compound	system	theory	remark	log10 of an upper bound on the high-pressure rate constant in s⁻¹ at 200 °C	log10 of an upper bound on the high-pressure rate constant in s⁻¹ at 300 °C	log10 of an upper bound on the high-pressure rate constant in s⁻¹ at 400 °C
the gas-phase reaction Ni(vtms)(CO)3 → Ni(CO)3 + SiMe3(vinyl)	vtms: vinyltrimethylsilane	a collision-limit estimate on r²SCAN-D4//PBE0-D3(BJ)	not checked against measurements	8.7	10.5	11.8
gas-phase reaction AsH2(SMe) → AsH2 + SMe	-	a collision-limit estimate on ωB97M(2)//PBE0-D3(BJ)	not checked against measurements	-8.9	-4.2	-1.0